DFT results

With GGA-PBE, we obtain for Ge3CdS2Te2 (#123) a formation energy of -0.10 eV/atom. With r²SCAN, we obtain for HfSi3C2Ge2 (#160) (remark: doubtful: it includes the strain energy of another functional's geometry) a formation energy of 0.15 eV/atom. Calculations on the manganese aluminum boride Mn2AlB (#31) with GGA-PBEsol yield a formation energy of -0.11 eV/atom. With GGA-PBEsol, we obtain for WTaCN (#160) a formation energy of -0.44 eV/atom. With rSCAN, we obtain for ZnCaSSe (#156) a formation energy of -1.39 eV/atom. Calculations on KSb2 (C2/m) with TPSS (remark: doubtful: it includes the strain energy of another functional's geometry) yield a formation energy of -0.31 eV/atom. With GGA-PBEsol, we obtain for the lanthanum scandium aluminum oxide La2ScAlO6 (#225) a formation energy of -3.47 eV/atom. Calculations on intermetallic Au2In (#194) with PW91 (remark: doubtful: it includes the strain energy of another functional's geometry) yield a formation energy of -0.11 eV/atom. Calculations on SiGe (#156) with PET-OMat-S (machine-learned potential) yield a formation energy of 0.02 eV/atom. Calculations on Au3In4Sn2 (P3m1) with TPSS yield a formation energy of -0.16 eV/atom. Calculations on TiWC2 (Pmm2) with r²SCAN yield a formation energy of -0.17 eV/atom. Calculations on wurtzite HgTe (#186) with DFT-LDA yield a formation energy of -0.09 eV/atom. Measurements on HgTe (F-43m) find a formation enthalpy of -7.6 kcal/mol (298 K). Calculations on AlIn2AsSb2 (#119) with WC yield a formation energy of -0.13 eV/atom. Calculations on VHI (#194) with GGA-PBE yield a formation energy of 0.11 eV/atom. With r²SCAN, we obtain for SnLi2CSiO7 (#11) (remark: doubtful: it includes the strain energy of another functional's geometry) a formation energy of -2.18 eV/atom. With DFT-LDA, we obtain for SnSiO4 (#109) a formation energy of -2.47 eV/atom.